## cyclo-C(O)CHCHCHCHCH adsorption structure on Rh(100)
rev-vdW-DF2 results
smallest bond length between O of the adsorbate and Rh of the surface: 2.28 angstrom
smallest bond length between C of the adsorbate and Rh of the surface: 2.08 angstrom
O–C bond length in the adsorbate: 1.35 angstrom
longest C-C bond length in the adsorbate: 1.46 angstrom

## the aqueous cleavage of the Ti-O bond of Ti(OH)F2-OTi(OH)3 (a cluster model of TiO2) by HF2⁻, 3 further explicit waters, etchant at 1 mol/L, a path on which the metal first binds the new group
ωB97M-V/SMD//B3LYP-D4 results
remark: this method missed its lab check; includes the metal's uptake of water; the metal may hold too few waters; forms with a further bridge, which can be much lower, were left out
G(INT3) − G(separated reactants) at 25 °C with the bond intact and a new non-water group bound to the metal: -68.1 kJ/mol
relative Gibbs energy of TS4 (Ti-O bond breaking, 25 °C, separated reactants set to zero): -30.2 kJ/mol
Gibbs energy ΔG of the post-reactive complex relative to the reactants at infinite separation (25 °C): -61.9 kJ/mol

## amorphous In-Ga-Zn-O (In:Ga:Zn = 1:2:1), O atom (bonded to 1 In and 2 Ga; 3.68 Å from the defect) at an O vacancy with one H 2.4 Å away (charge -1; as H on metal; the missing O was bonded to 3 Ga; the metals nearest to the vacant site are Ga at 1.4 Å, Zn at 2.0 Å, Ga at 2.3 Å, Zn at 3.0 Å and Ga at 3.2 Å)
r²SCAN results
remark: not checked against measurements; a learned potential made the glass; metals trap two of the electrons, and in HSE06 such forms are almost never as stable as charge +1; without the cell's charged background, about 0.2 eV higher per unit of positive charge; with the core hole its sign may differ
O 1s BE shift (initial state only) vs. mean O BE of the defect-free film: 0.18 eV
O 1s binding energy shift in the initial-state approximation, relative to the same atom without the defect: -0.06 eV

## entrance-channel complex of the gas-phase BBr<sub>3</sub> + HN(CH<sub>3</sub>)<sub>2</sub> → BBr<sub>2</sub>N(CH<sub>3</sub>)<sub>2</sub> + HBr protolysis, singlet
ωB97M-V//ωB97X-D3(BJ) results
remark: not checked against measurements
ΔH_298 with respect to the isolated reactants: -146.6 kJ/mol

## ruthenium monosilicide (RuSi) [Pm-3m, cubic], in uniaxial strain normal to (100), lateral lattice held
r²SCAN results
remark: run without spin, though a magnetic state lies lower at the highest stress; past the first instability in r2SCAN
length of the most stretched Ru–Ru bond at 48% tensile strain: 4.311 angstrom
length of the most stretched Ru–Ru bond at 51% tensile strain: 4.399 angstrom

## 2H-tungsten diselenide, Nb–O complex (Nb<sub>W</sub>–O<sub>Se</sub>), 2H polytype, at the measured lattice, charge -1, Cs symmetry
RPBE results
average distance between the defect O atom and 2 neighboring W atoms: 2.074 angstrom

## the gas-phase ion-pair formation e⁻ + Sc(NMe2)2(OH) → Sc(NMe2)(OH)⁺ + NMe2⁻ + e⁻
CCSD(T)//ωB97X-D3(BJ) results
remark: not checked against measurements
thermochemical reaction threshold ΔE(0 K): 8.98 eV

## amorphous In-Zn oxide (In:Zn = 1:3), O atom (bonded to 4 Zn; 3.89 Å from the defect) at an O vacancy holding two H (charge 0; as two H on metals; the missing O was bonded to 1 In and 3 Zn; nearest metals In at 2.0 Å, Zn at 2.1 Å, Zn at 2.1 Å, Zn at 2.3 Å and In at 3.3 Å)
LAK on r2SCAN geometries results
remark: such values missed their lab check; a learned potential made the glass
C_Q(¹⁷O): 3.35 MHz

## Al3Sc [Pm-3m], Os on Sc's site
r²SCAN results
Os Bader charge: -3.95 e
Os site moment, m(Os): 0 Bohr magnetons
relaxation volume: -5.8 Å3
shortest osmium-aluminum distance: 2.51 angstrom

## the reaction Ir(EtCp)(cod)* → Ir(EtCp)* + cod* on Ir(100), cod: 1,5-cyclooctadiene
RPBE//rev-vdW-DF2 results
remark: only an estimate, as no saddle converged
transition-state energy relative to the gas-phase reactant: 3.47 eV

## amorphous In-Ga-Zn-O (In:Ga:Zn = 5:1:6), Zn atom (bonded to 4 O at 1.90 to 2.13 Å), defect-free, quenched sample 5
LAK on r2SCAN geometries results
remark: such values missed their lab check; a learned potential made the glass
⁶⁷Zn quadrupole coupling C_Q (eQV_zz/h): 25.4 MHz

## α-cristobalite SiO<sub>2</sub>(101) surface with 4.9 single silanol groups per nm², band of the O-H stretch of hydrogen-bonded OH bonded to Si (the lower in wavenumber of 2 such; one mode per cell) at the reacting site after the step Hf-O-H* + GaMe3 → Hf-O-GaMe2* + CH4 (earlier: HfCl4 binds at O-H and loses Cl as HCl, then H2O replaces the grafted group's Cl with OH, releasing HCl (three times)), 1.6 nm² cell
PBEsol results
remark: the product may have lower forms
average length of the bonds undergoing the stretching vibration: 1.019 angstrom

## hydroxylated monoclinic HfO<sub>2</sub>(-111) slab carrying 2.3 bridging and 2.3 terminal OH groups per square nanometer, band of the antisymmetric Hf-O stretch of O bonded to three Hf and Mo (one mode per cell) at the reacting site after the step O-MoO2Cl* + H2O → O-MoO2(OH)* + HCl (earlier: MoO2Cl2 binds at O-H and loses Cl as HCl), 1.3 nm² cell
PBEsol results
remark: the product may have lower forms
average length of the bonds undergoing the stretching vibration: 2.223 angstrom

## gas-phase dissociative electron attachment e⁻ + CrO2(OH)(OtBu) → CrO2(OtBu)⁻ + OH
B2GP-PLYP-D3(BJ)//ωB97X-D3(BJ) results
remark: not checked against measurements; the double hybrid and the other functionals disagree
thermochemical reaction threshold ΔE(0 K): 2.53 eV

## amorphous Al<sub>2</sub>O<sub>3</sub> capped with amorphous HfO<sub>2</sub>, Hf atom (bonded to 6 O at 2.02 to 2.41 Å; 2.2 Å from the defect's centre; 3.6 Å into the amorphous HfO2 from the interface) at an O vacancy (charge 0; 5.1 Å into the amorphous HfO2 from the interface) in a stack
HSE06 ΔSCF results
remark: atoms' shifts narrowly missed their lab check; one small model of the interface; the frozen core made Hf's shifts 21% too large in test molecules
Hf 4f chemical shift relative to the same atom in the absence of the defect: -0.47 eV

## gaseous Si(OMe)(OEt), name: ethoxo(methoxo)silicon
binary-encounter-Bethe (BEB) theory on Hartree-Fock orbitals with an ωB97M-V threshold results
remark: this method missed its lab check
peak electron-impact TICS: 13.8 Å²